1. a-InZnO (In:Zn = 1:5), Zn atom (bonded to 5 O; 3.56 Å from the defect) at an O vacancy holding one H (charge -1; as H on metal; the missing O was bonded to 4 Zn; nearest metals Zn at 1.8 Å, Zn at 1.9 Å, Zn at 2.4 Å, Zn at 2.6 Å and Zn at 3.2 Å): r2SCAN (remark: such values missed their lab check; a learned potential made the glass; it may ionize in a larger cell; metals trap two of the electrons, and in HSE06 such forms are almost never as stable as charge +1) ⁶⁷Zn quadrupole coupling constant (C_Q) 19.6 MHz, EFG asymmetry parameter η 0.35
2. pristine m-HfO$_2$(001), ordered monolayer of the phosphonic acid C2H7O3P (R-PO(OH)2 → RPO3H* + H*, R = ethyl, H* on a surface anion), 3.79 molecules per nm², 1 per cell: rev-vdW-DF2 (remark: this kind of calculation missed its lab check; such changes were mostly too negative) ΔWF upon coating (vacuum-level offset, band bending not included) -1.64 eV